Computed values

zircon-type ScVO4 (space group I4_1/amd, #141), Te-on-Sc substitution, 1 in 8
functional: r²SCAN+rVV10
total spin magnetic moment of the cell: 1 μ_B
highest spin magnetic moment among all atomic sites: 0.702 μ_B